Simulation summary

crystal, system, method, remark, binding energy E_b of the ruthenium 3d5/2 level with respect to the Fermi energy after calibration to one experimental line [eV], Ru 3d5/2 chemical shift referenced to the substrate's own Ru 3d5/2 line [eV]
"Ru(0001), with a full layer of H in fcc hollows", "surface Ru atom (bonded to 3 H and 9 Ru, and to Br of the adsorbate; 0.1 Å above the adsorbate-free surface's top heavy atom) beside reacted Br2 (split into 2 × Br (on Ru)), coverage 0.99 per nm²", PBEsol ΔSCF on r2SCAN+rVV10 geometries, other products may be lower, 279.94, -0.06